Computed values

Crystal & Symmetry & Case & Theory & Remark & Result \\
\hline
Ca$_{2}$Ag$_{3}$AlSn$_{4}$ & C222 & - & DFT-r2SCAN & - & density of states within about 0.4 eV of the Fermi energy 0.208 states/eV per atom \\
Pd5AgSi & P4/mmm & Pb substituting for Ag, 1 in 4 & MS1 & - & density of states within about 0.4 eV of the Fermi energy 0.526 states/eV per atom \\
Cu$_{7}$Zn & Fm-3m & neutral Zn-on-Cu antisite defect (ZnCu) (next to 10 Cu and 2 Zn), 32-atom cell & DFT-PBEsol & - & density of states within about 0.4 eV of the Fermi energy 0.285 states/eV per atom \\
MnCo$_{4}$Ga$_{3}$ & R-3m & - & r²SCAN-L & - & density of states within about 0.4 eV of the Fermi energy 0.625 states/eV per atom; spin polarisation in the vicinity of the Fermi level 22.73 %; maximum spin magnetic moment on a single atom 3.164 μB \\
TaVAl$_{6}$ & P4/mmm & Ge dopant on an Al site (Ge$_{\mathrm{Al}}$) (next to 8 Al and 4 V), 16.7% Ge & DFT-PBEsol & - & density of states within about 0.4 eV of the Fermi energy 0.484 states/eV per atom \\
Mg$_{3}$Sc$_{9}$O$_{2}$ & P-3m1 & Cd dopant on a Mg site (CdMg) (site 2 of 2), 1 in 6 & DFT-r2SCAN & - & density of states within about 0.4 eV of the Fermi energy 0.863 states/eV per atom \\
Ti$_{4}$AuC$_{2}$As & P-6m2 & neutral C vacancy (VC), 32-atom cell & OFR2 & - & density of states within about 0.4 eV of the Fermi energy 0.671 states/eV per atom \\
La$_{2}$Rh$_{5}$B$_{4}$ & Fmmm & Au dopant on a Rh site (AuRh) (site 1 of 3), 1 in 15 & DFT-r2SCAN & - & density of states within about 0.4 eV of the Fermi energy 0.376 states/eV per atom \\
NbW$_{3}$CN$_{3}$ & P-6m2 & Mo dopant on a W site (MoW), 1 in 9 & AM05 & - & density of states within about 0.4 eV of the Fermi energy 0.350 states/eV per atom \\
Sc$_{3}$TiN$_{4}$ & Cmmm & H dopant on a N site (HN) (next to 5 Sc and 1 Ti), 1 in 16 & DFT-HSE06 & - & density of states within about 0.4 eV of the Fermi energy 0.185 states/eV per atom \\
PtCu & Pmc21 & Al substituting for Pt (next to 9 Cu and 3 Pt), 1 in 12 & r²SCAN+SOC & - & density of states within about 0.4 eV of the Fermi energy 0.560 states/eV per atom \\
HfAg$_{4}$ & I4/mmm & - & DFT-PBEsol & doubtful: it relaxed to a cell whose proportions differ from the given one's by over 8% & density of states within about 0.4 eV of the Fermi energy 0.521 states/eV per atom \\